DFT results

compound, theory, remark, result
Nb grown pseudomorphically on Au(111), rev-vdW-DF2, the same calculation in r2SCAN+rVV10 missed its lab check on wetting, "ΔEf (ML 1) per atom vs. unstrained bulk metal, negative for wetting 0.81 eV; formation energy per atom of monolayer 2 relative to the unstrained bulk metal -0.10 eV; formation energy per atom of monolayer 3 relative to the unstrained bulk metal 0.11 eV; difference in surface energy between the 1 ML-covered and clean substrate, film atoms referenced to the bulk metal 1.75 J/m^2; overlayer-to-subsurface energy difference per atom, E_sub − E_surf, for the first ML capped by one substrate layer -0.92 eV"
pseudomorphic Ti on Rh(110), RPBE, the same calculation in r2SCAN+rVV10 missed its lab check on wetting, "ΔEf (ML 1) per atom vs. unstrained bulk metal, negative for wetting -1.35 eV; formation energy per atom of monolayer 2 relative to the unstrained bulk metal 0.47 eV; formation energy per atom of monolayer 3 relative to the unstrained bulk metal -0.02 eV; difference in surface energy between the 1 ML-covered and clean substrate, film atoms referenced to the bulk metal -2.06 J/m^2; energy released per atom on forming the first monolayer from free gas-phase atoms (positive if exothermic) 6.16 eV; overlayer-to-subsurface energy difference per atom, E_sub − E_surf, for the first ML capped by one substrate layer -0.55 eV"
pseudomorphic Ru on Ag(110), rev-vdW-DF2, the same calculation in r2SCAN+rVV10 missed its lab check on wetting, "ΔEf (ML 1) per atom vs. unstrained bulk metal, negative for wetting 2.64 eV; formation energy per atom of monolayer 2 relative to the unstrained bulk metal 0.05 eV; difference in surface energy between the 1 ML-covered and clean substrate, film atoms referenced to the bulk metal 3.55 J/m^2; energy released per atom on forming the first monolayer from free gas-phase atoms (positive if exothermic) 4.52 eV; overlayer-to-subsurface energy difference per atom, E_sub − E_surf, for the first ML capped by one substrate layer -0.62 eV"
Re grown pseudomorphically on Al(110), RPBE, the same calculation in r2SCAN+rVV10 missed its lab check on wetting, "ΔEf (ML 1) per atom vs. unstrained bulk metal, negative for wetting 1.14 eV; formation energy per atom of monolayer 2 relative to the unstrained bulk metal 0.30 eV; formation energy per atom of monolayer 3 relative to the unstrained bulk metal -0.19 eV; difference in surface energy between the 1 ML-covered and clean substrate, film atoms referenced to the bulk metal 1.57 J/m^2; energy released per atom on forming the first monolayer from free gas-phase atoms (positive if exothermic) 5.90 eV; overlayer-to-subsurface energy difference per atom, E_sub − E_surf, for the first ML capped by one substrate layer -1.18 eV"
molybdenum film strained to the in-plane lattice constant of bare TiC(100), PBEsol, the same calculation in r2SCAN+rVV10 missed its lab check on wetting, "ΔEf (ML 1) per atom vs. unstrained bulk metal, negative for wetting 1.26 eV; formation energy per atom of monolayer 2 relative to the unstrained bulk metal -0.19 eV; formation energy per atom of monolayer 3 relative to the unstrained bulk metal 0.30 eV; difference in surface energy between the 1 ML-covered and clean substrate, film atoms referenced to the bulk metal 2.16 J/m^2; energy released per atom on forming the first monolayer from free gas-phase atoms (positive if exothermic) 5.86 eV"
Rh grown pseudomorphically on Al(100), PBEsol, the same calculation in r2SCAN+rVV10 missed its lab check on wetting, "ΔEf (ML 1) per atom vs. unstrained bulk metal, negative for wetting -0.50 eV; formation energy per atom of monolayer 2 relative to the unstrained bulk metal 0.61 eV; formation energy per atom of monolayer 3 relative to the unstrained bulk metal -0.03 eV; difference in surface energy between the 1 ML-covered and clean substrate, film atoms referenced to the bulk metal -0.99 J/m^2; energy released per atom on forming the first monolayer from free gas-phase atoms (positive if exothermic) 7.18 eV; overlayer-to-subsurface energy difference per atom, E_sub − E_surf, for the first ML capped by one substrate layer -1.34 eV"
Fe grown pseudomorphically on Au(100), r2SCAN+rVV10, this method missed its lab check on wetting, "ΔEf (ML 1) per atom vs. unstrained bulk metal, negative for wetting 0.95 eV; formation energy per atom of monolayer 2 relative to the unstrained bulk metal -0.10 eV; formation energy per atom of monolayer 3 relative to the unstrained bulk metal -0.02 eV; difference in surface energy between the 1 ML-covered and clean substrate, film atoms referenced to the bulk metal 1.82 J/m^2; energy released per atom on forming the first monolayer from free gas-phase atoms (positive if exothermic) 3.93 eV; overlayer-to-subsurface energy difference per atom, E_sub − E_surf, for the first ML capped by one substrate layer -0.83 eV"
rhodium film strained to the in-plane lattice constant of bare TaC(100), PBEsol, the same calculation in r2SCAN+rVV10 missed its lab check on wetting, "ΔEf (ML 1) per atom vs. unstrained bulk metal, negative for wetting 0.49 eV; formation energy per atom of monolayer 2 relative to the unstrained bulk metal 0.68 eV; formation energy per atom of monolayer 3 relative to the unstrained bulk metal -0.17 eV; difference in surface energy between the 1 ML-covered and clean substrate, film atoms referenced to the bulk metal 0.79 J/m^2; energy released per atom on forming the first monolayer from free gas-phase atoms (positive if exothermic) 6.19 eV"
pseudomorphic Ru on V(110), r2SCAN+rVV10, this method missed its lab check on wetting; the program warned about an electronic state; the slab's magnetism may be an artefact, "ΔEf (ML 1) per atom vs. unstrained bulk metal, negative for wetting -0.34 eV; difference in surface energy between the 1 ML-covered and clean substrate, film atoms referenced to the bulk metal -0.86 J/m^2; energy released per atom on forming the first monolayer from free gas-phase atoms (positive if exothermic) 7.01 eV"
pseudomorphic Mo on bare cubic TaN(100), PBEsol, "the same calculation in r2SCAN+rVV10 missed its lab check on wetting; depends on the slab's thickness, as the crystal is unstable; a soft, vacancy-free slab, unlike the real crystal; the slab's layers can slide, which moves energies by 0.2 eV", "ΔEf (ML 1) per atom vs. unstrained bulk metal, negative for wetting 1.28 eV; difference in surface energy between the 1 ML-covered and clean substrate, film atoms referenced to the bulk metal 2.13 J/m^2; energy released per atom on forming the first monolayer from free gas-phase atoms (positive if exothermic) 5.84 eV"
Ru grown pseudomorphically on Mo(110), rev-vdW-DF2, the same calculation in r2SCAN+rVV10 missed its lab check on wetting, "ΔEf (ML 1) per atom vs. unstrained bulk metal, negative for wetting -0.01 eV; formation energy per atom of monolayer 2 relative to the unstrained bulk metal 0.52 eV; formation energy per atom of monolayer 3 relative to the unstrained bulk metal 0.31 eV; difference in surface energy between the 1 ML-covered and clean substrate, film atoms referenced to the bulk metal -0.03 J/m^2; energy released per atom on forming the first monolayer from free gas-phase atoms (positive if exothermic) 7.17 eV; overlayer-to-subsurface energy difference per atom, E_sub − E_surf, for the first ML capped by one substrate layer 0.44 eV"
Ru grown pseudomorphically on Au(111), r2SCAN+rVV10, this method missed its lab check on wetting, "ΔEf (ML 1) per atom vs. unstrained bulk metal, negative for wetting 1.69 eV; formation energy per atom of monolayer 2 relative to the unstrained bulk metal -0.07 eV; formation energy per atom of monolayer 3 relative to the unstrained bulk metal 0.23 eV; difference in surface energy between the 1 ML-covered and clean substrate, film atoms referenced to the bulk metal 3.71 J/m^2; energy released per atom on forming the first monolayer from free gas-phase atoms (positive if exothermic) 4.98 eV; overlayer-to-subsurface energy difference per atom, E_sub − E_surf, for the first ML capped by one substrate layer -0.61 eV"
Cu grown pseudomorphically on Au(110), r2SCAN+rVV10, this method missed its lab check on wetting; a form with a torn or sheared substrate is lower, "ΔEf (ML 1) per atom vs. unstrained bulk metal, negative for wetting 0.13 eV; difference in surface energy between the 1 ML-covered and clean substrate, film atoms referenced to the bulk metal 0.18 J/m^2; energy released per atom on forming the first monolayer from free gas-phase atoms (positive if exothermic) 4.00 eV; overlayer-to-subsurface energy difference per atom, E_sub − E_surf, for the first ML capped by one substrate layer -0.02 eV"
Ti grown pseudomorphically on Ta(100), RPBE, the same calculation in r2SCAN+rVV10 missed its lab check on wetting, "ΔEf (ML 1) per atom vs. unstrained bulk metal, negative for wetting -0.54 eV; formation energy per atom of monolayer 2 relative to the unstrained bulk metal 0.22 eV; formation energy per atom of monolayer 3 relative to the unstrained bulk metal 0.11 eV; difference in surface energy between the 1 ML-covered and clean substrate, film atoms referenced to the bulk metal -0.78 J/m^2; energy released per atom on forming the first monolayer from free gas-phase atoms (positive if exothermic) 5.35 eV; overlayer-to-subsurface energy difference per atom, E_sub − E_surf, for the first ML capped by one substrate layer 0.78 eV"
Nb grown pseudomorphically on Rh(110), r2SCAN+rVV10, this method missed its lab check on wetting; the slab's magnetism may be an artefact, "ΔEf (ML 1) per atom vs. unstrained bulk metal, negative for wetting -0.73 eV; formation energy per atom of monolayer 2 relative to the unstrained bulk metal 0.30 eV; formation energy per atom of monolayer 3 relative to the unstrained bulk metal 0.22 eV; difference in surface energy between the 1 ML-covered and clean substrate, film atoms referenced to the bulk metal -1.15 J/m^2; energy released per atom on forming the first monolayer from free gas-phase atoms (positive if exothermic) 7.49 eV; overlayer-to-subsurface energy difference per atom, E_sub − E_surf, for the first ML capped by one substrate layer -0.68 eV"
pseudomorphic Co on Ir(110), r2SCAN+rVV10, "this method missed its lab check on wetting; the reference is hcp Co, though this method puts fcc lower", "ΔEf (ML 1) per atom vs. unstrained bulk metal, negative for wetting -0.54 eV; formation energy per atom of monolayer 2 relative to the unstrained bulk metal 0.33 eV; difference in surface energy between the 1 ML-covered and clean substrate, film atoms referenced to the bulk metal -0.84 J/m^2"
V grown pseudomorphically on Nb(100), r2SCAN+rVV10, this method missed its lab check on wetting, "ΔEf (ML 1) per atom vs. unstrained bulk metal, negative for wetting 0.06 eV; formation energy per atom of monolayer 2 relative to the unstrained bulk metal 0.06 eV; formation energy per atom of monolayer 3 relative to the unstrained bulk metal 0.13 eV; difference in surface energy between the 1 ML-covered and clean substrate, film atoms referenced to the bulk metal 0.09 J/m^2; energy released per atom on forming the first monolayer from free gas-phase atoms (positive if exothermic) 4.85 eV; overlayer-to-subsurface energy difference per atom, E_sub − E_surf, for the first ML capped by one substrate layer 0.01 eV"
platinum film strained to the in-plane lattice constant of bare ZrN(100), PBEsol, the same calculation in r2SCAN+rVV10 missed its lab check on wetting; includes a change of the substrate itself, "ΔEf (ML 1) per atom vs. unstrained bulk metal, negative for wetting 1.17 eV; formation energy per atom of monolayer 2 relative to the unstrained bulk metal -0.10 eV; difference in surface energy between the 1 ML-covered and clean substrate, film atoms referenced to the bulk metal 1.78 J/m^2"
"pseudomorphic Ta on bare θ-TaN(0001), ending in Ta", RPBE, the same calculation in r2SCAN+rVV10 missed its lab check on wetting, "ΔEf (ML 1) per atom vs. unstrained bulk metal, negative for wetting -0.15 eV; formation energy per atom of monolayer 2 relative to the unstrained bulk metal 0.11 eV; formation energy per atom of monolayer 3 relative to the unstrained bulk metal 0.11 eV; difference in surface energy between the 1 ML-covered and clean substrate, film atoms referenced to the bulk metal -0.32 J/m^2; energy released per atom on forming the first monolayer from free gas-phase atoms (positive if exothermic) 7.63 eV"
Ru grown pseudomorphically on Co(0001), PBEsol, the same calculation in r2SCAN+rVV10 missed its lab check on wetting, "ΔEf (ML 1) per atom vs. unstrained bulk metal, negative for wetting 0.62 eV; formation energy per atom of monolayer 2 relative to the unstrained bulk metal 0.66 eV; formation energy per atom of monolayer 3 relative to the unstrained bulk metal 0.67 eV; difference in surface energy between the 1 ML-covered and clean substrate, film atoms referenced to the bulk metal 1.91 J/m^2; energy released per atom on forming the first monolayer from free gas-phase atoms (positive if exothermic) 7.14 eV; overlayer-to-subsurface energy difference per atom, E_sub − E_surf, for the first ML capped by one substrate layer 0.14 eV"
Hf grown pseudomorphically on Mo(100), rev-vdW-DF2, the same calculation in r2SCAN+rVV10 missed its lab check on wetting, "ΔEf (ML 1) per atom vs. unstrained bulk metal, negative for wetting -1.18 eV; formation energy per atom of monolayer 2 relative to the unstrained bulk metal 0.07 eV; formation energy per atom of monolayer 3 relative to the unstrained bulk metal 0.09 eV; difference in surface energy between the 1 ML-covered and clean substrate, film atoms referenced to the bulk metal -1.90 J/m^2; energy released per atom on forming the first monolayer from free gas-phase atoms (positive if exothermic) 7.66 eV; overlayer-to-subsurface energy difference per atom, E_sub − E_surf, for the first ML capped by one substrate layer 1.29 eV"
Au grown pseudomorphically on Zr(0001), r2SCAN+rVV10, this method missed its lab check on wetting; the slab's magnetism may be an artefact, "ΔEf (ML 1) per atom vs. unstrained bulk metal, negative for wetting -0.88 eV; formation energy per atom of monolayer 2 relative to the unstrained bulk metal 0.21 eV; formation energy per atom of monolayer 3 relative to the unstrained bulk metal 0.26 eV; difference in surface energy between the 1 ML-covered and clean substrate, film atoms referenced to the bulk metal -1.55 J/m^2; energy released per atom on forming the first monolayer from free gas-phase atoms (positive if exothermic) 4.69 eV; overlayer-to-subsurface energy difference per atom, E_sub − E_surf, for the first ML capped by one substrate layer 0.43 eV"
Ni grown pseudomorphically on Au(100), rev-vdW-DF2, the same calculation in r2SCAN+rVV10 missed its lab check on wetting, "ΔEf (ML 1) per atom vs. unstrained bulk metal, negative for wetting 0.95 eV; formation energy per atom of monolayer 2 relative to the unstrained bulk metal -0.01 eV; formation energy per atom of monolayer 3 relative to the unstrained bulk metal 0.12 eV; difference in surface energy between the 1 ML-covered and clean substrate, film atoms referenced to the bulk metal 1.79 J/m^2; overlayer-to-subsurface energy difference per atom, E_sub − E_surf, for the first ML capped by one substrate layer -0.81 eV"
Os grown pseudomorphically on Rh(111), r2SCAN+rVV10, this method missed its lab check on wetting; the slab's magnetism may be an artefact, "ΔEf (ML 1) per atom vs. unstrained bulk metal, negative for wetting 0.46 eV; formation energy per atom of monolayer 2 relative to the unstrained bulk metal -0.07 eV; formation energy per atom of monolayer 3 relative to the unstrained bulk metal 0.04 eV; difference in surface energy between the 1 ML-covered and clean substrate, film atoms referenced to the bulk metal 1.18 J/m^2; energy released per atom on forming the first monolayer from free gas-phase atoms (positive if exothermic) 8.10 eV; overlayer-to-subsurface energy difference per atom, E_sub − E_surf, for the first ML capped by one substrate layer -0.42 eV"